Computed values

According to PBEsol on HSE06 geometries, a N dopant on an O site paired with a Ca dopant on an Al site in α-Al2O3 (charge +1, spin 1/2, about C1 symmetry, nucleus: O with 4 Al at 1.82 to 2.02 Å, 2.71 Å from the atom with the most spin) (remark: this charge is never the stable one) has a ¹⁷O isotropic hyperfine coupling constant of -3.80 MHz, a ¹⁷O anisotropic HFCC A_aniso (A∥ = A_iso + 2A_aniso) of -4.28 MHz, a quadrupolar coupling constant χ of oxygen-17 of 2.54 MHz and a spin density integrated over the atom's Voronoi cell of 0.026 electrons. According to r²SCAN on HSE06 geometries, the H interstitial paired with a La dopant on a Zr site in baddeleyite (ZrO2) (charge -1, spin 1/2, about C1 symmetry, nucleus: O with 4 Zr at 2.14 to 2.26 Å, 2.19 Å from the atom with the most spin) (remark: this charge is never the stable one; in a test radical the isotropic part was over 25% off the all-electron value) has a ¹⁷O isotropic hyperfine coupling constant of -5.13 MHz and a ¹⁷O anisotropic HFCC A_aniso (A∥ = A_iso + 2A_aniso) of -6.40 MHz. According to r²SCAN on HSE06 geometries, N on O's site next to interstitial H in HfO2 [Pca21] (charge +1, spin 1/2, on the O site with 3 Hf at a mean 2.10 Å, about C1 symmetry, nucleus: O with 3 Hf at 2.08 to 2.18 Å, 1 H at 2.31 Å and 1 N at 2.37 Å, 2.37 Å from the atom with the most spin) (remark: this charge is never the stable one; the electron may be partly the host's own; in a test radical the isotropic part was over 25% off the all-electron value) has a ¹⁷O isotropic hyperfine coupling constant of -54.0 MHz and a ¹⁷O anisotropic HFCC A_aniso (A∥ = A_iso + 2A_aniso) of -36.2 MHz.